Q: What does vdW-DF3-opt1 give for the (010) surface of Cd4S3Te (Cm) (6.4 Å film)?
A: The electron affinity is 4.25 eV.

Q: What does HSE12 give for the (11-20) surface of SrZnBiH (P3m1) (6.7 Å film)?
A: The electron affinity is 2.59 eV.

Task: estimate the r2SCAN+D4 result for a sheet of LuSbI6 (C2) (2 layers).
Answer: electron affinity 3.52 eV

Q: What does HSE06 give for the (010) surface plane of Al3In2P3As2 (Imm2) (8.1 Å film)?
A: The electron affinity is 4.00 eV.

Task: estimate the r2SCAN result for the (100) surface plane of SnCs2Cl2I2 (I4/mmm) (11.1 Å film).
Answer: electron affinity 2.67 eV

Task: estimate the r2SCAN+D3(BJ) result for a sheet of TaSe2H (R3m) (2 layers).
Answer: electron affinity 3.75 eV

Q: What does rev-vdW-DF2 give for a film, in (001) orientation, of HfIn2O5 (about 11 Å thick (on the ordered crystal's own axes))?
A: The electron affinity is 4.36 eV.

Q: What does PBEsol give for the (11-20) surface of Cd3Zn2SSe4 (R3m) (6.2 Å film)?
A: The electron affinity is 4.04 eV.

Task: estimate the r2SCAN result for the (010) surface plane of AlIn4P2As3 (Cm) (8.4 Å film).
Answer: electron affinity 3.84 eV

Q: What does r2SCAN+SOC give for the (11-20) surface plane of ZnKSb (P-6m2) (6.7 Å film)?
A: The electron affinity is 2.86 eV.

Q: What does WC give for the (010) surface plane of Rb2Se5 (C2/m) (8.5 Å film)?
A: The electron affinity is 3.43 eV.

Q: What does HSE06 give for the (100) surface of HfZrN2O (I4mm) (4.0 Å film)?
A: The electron affinity is 1.65 eV.

Q: What does LDA give for a two-dimensional structure of B2NAs (C2) (2 layers)?
A: The electron affinity is 4.10 eV.

Task: estimate the HISS+SOC result for the (100) surface of Cs2CdGeTe4 (I-42m) (9.0 Å film).
Answer: electron affinity 3.52 eV

Q: What does HSE06 give for the (010) surface of Y4N2Te3 (C2/m) (8.1 Å film)?
A: The electron affinity is 2.67 eV.

Task: estimate the PBEsol result for the (10-11) surface of Li2CaAg2P2 (R-3m) (7.3 Å film).
Answer: electron affinity 3.09 eV

Task: estimate the TASK result for the (010) surface plane of KBr2 (C2/m) (9.8 Å film).
Answer: electron affinity 3.70 eV

Q: What does HSEsol give for the (010) surface plane of ZrRb2Cl4Br2 (C2/m) (10.9 Å film)?
A: The electron affinity is 3.32 eV.

Q: What does BLYP give for the (001) surface plane of pseudobrookite-type TiSc2O5 (20.0 Å film)?
A: The electron affinity is 3.88 eV.

Task: estimate the r2SCAN+rVV10 result for the (11-20) surface plane of Zn3Cd2STe4 (R3m) (6.5 Å film).
Answer: electron affinity 3.54 eV

Q: What does HISS give for the (010) surface plane of GaAuTe3 (P-1) (19.2 Å film)?
A: The electron affinity is 4.59 eV.

Q: What does LDA give for a neutral vacancy on the sulfur sublattice (VS) (site 4 of 4) in a sheet of ScPS4 (36-atom cell) (remark: doubtful)?
A: The electron affinity is 4.85 eV.

Task: estimate the r2SCAN result for the (010) surface plane of RhAsTe (Pca21) (12.3 Å film).
Answer: electron affinity 4.63 eV

Q: What does rVV10 give for a two-dimensional structure of Al2Mg2Se3Te2 (P-3m1) (1 layer)?
A: The electron affinity is 3.26 eV.